DFT results

| Compound | Space group | Functional | Absorption threshold for vertical transitions at α = 1 μm⁻¹ [eV] | Calculated onset energy in excess of the band gap Eg [eV] | Absorption threshold for vertical transitions at α = 10 μm⁻¹ [eV] | Absorption coefficient at 589 nm from direct transitions [per μm] | Photovoltaic efficiency limit of a 0.5 μm film from direct optical transitions [%] |
|---|---|---|---|---|---|---|---|
| Ce1 La3 Na4 S8 | R-3m | r2SCAN+rVV10 shifted to the HSE06 gap | 3.95 | 1.01 | 5.36 | 0.00 | 2.1 |
| B11 H6 N1 O18 | C2/c | r2SCAN+rVV10 shifted to the HSE06 gap | 8.27 | 0.60 | 8.58 | 0.00 | 0.0 |
| C3H3N7O3 | P-1 | r2SCAN+rVV10 shifted to the HSE06 gap | 4.30 | 0.05 | 5.23 | 0.00 | 0.0 |
| CsLiBaP2O7 | P21/c | r2SCAN shifted to the HSE06 gap | 7.78 | 1.07 | 8.30 | 0.00 | 0.0 |
| Na1 O6 Sb1 W1 | Imma | r2SCAN shifted to the HSE06 gap | 4.52 | 0.17 | 4.70 | 0.00 | 0.0 |
| Ba1 Cs2 F6 Sr1 | P21/c | r2SCAN shifted to the HSE06 gap | 8.37 | 0.28 | 9.26 | 0.00 | 0.0 |
| Cr3 K1 O5 | C2/m | r2SCAN+U shifted to the HSE06 gap | 4.52 | 0.35 | 4.72 | 0.00 | 0.0 |
| O2 Rb1 Y1 | R-3m | r2SCAN shifted to the HSE06 gap | 5.35 | 0.19 | 5.69 | 0.00 | 0.0 |